First-principles data

bcc Li, -1.5% biaxial strain in the (001) plane by WC -> in-plane ρλ product 9.355 10⁻¹⁶ Ω m², ρλ figure of merit for c-axis transport 9.435 10⁻¹⁶ Ω m², E_strained − E_unstrained 0.122 meV/atom, average in-plane stress (tensile positive) -0.032 GPa
hexagonal PdTe, -1.2% uniaxial strain along [0001] by r2SCAN meta-GGA -> in-plane ρλ product 12.16 10⁻¹⁶ Ω m², ρλ figure of merit for c-axis transport 6.989 10⁻¹⁶ Ω m², E_strained − E_unstrained 1.013 meV/atom, uniaxial tensile stress (negative in compression) -1.235 GPa
rock-salt LaS [Fm3̄m, no. 225], -2% biaxial strain in the (001) plane by GGA-PBEsol -> in-plane ρλ product 10.56 10⁻¹⁶ Ω m², ρλ figure of merit for c-axis transport 11.42 10⁻¹⁶ Ω m², E_strained − E_unstrained 15.95 meV/atom, average in-plane stress (tensile positive) -5.516 GPa
MoTaCN [P3m1, no. 156] by GGA-PBEsol -> in-plane ρλ product 13.70 10⁻¹⁶ Ω m², ρλ figure of merit for c-axis transport 14.22 10⁻¹⁶ Ω m²
Ti₂Mo [P3̄m1, no. 164], on the lattice of W2Mo by GGA-PBEsol -> in-plane ρλ product 9.661 10⁻¹⁶ Ω m², ρλ figure of merit for c-axis transport 5.139 10⁻¹⁶ Ω m²
NbP2 [P6/mmm] by GGA-PBEsol -> in-plane ρλ product 6.103 10⁻¹⁶ Ω m², ρλ figure of merit for c-axis transport 4.896 10⁻¹⁶ Ω m²
α-Zr, at 6 GPa by GGA-PBE -> in-plane ρλ product 13.04 10⁻¹⁶ Ω m², ρλ figure of merit for c-axis transport 8.321 10⁻¹⁶ Ω m²
Ta₂WIr [P4/mmm, no. 123] by GGA-PBEsol -> in-plane ρλ product 9.849 10⁻¹⁶ Ω m², ρλ figure of merit for c-axis transport 11.04 10⁻¹⁶ Ω m², Voigt-Reuss-Hill Poisson ratio ν_VRH 0.351, polycrystalline longitudinal elastic wave velocity vl 4.603 km/s, polycrystalline shear wave velocity 2.205 km/s, elastic-constant Debye temperature TD 291.6 K
hcp Cd by GGA-PBEsol -> in-plane ρλ product 12.19 10⁻¹⁶ Ω m², ρλ figure of merit for c-axis transport 11.50 10⁻¹⁶ Ω m²
TaAl [P4/mmm, no. 123] by GGA-PBE -> in-plane ρλ product 15.69 10⁻¹⁶ Ω m², ρλ figure of merit for c-axis transport 9.294 10⁻¹⁶ Ω m²
γ-TiCu by GGA-PBEsol -> in-plane ρλ product 9.405 10⁻¹⁶ Ω m², ρλ figure of merit for c-axis transport 13.95 10⁻¹⁶ Ω m²
TiTaC [P3m1, no. 156] by r2SCAN meta-GGA -> in-plane ρλ product 8.675 10⁻¹⁶ Ω m², ρλ figure of merit for c-axis transport 7.781 10⁻¹⁶ Ω m²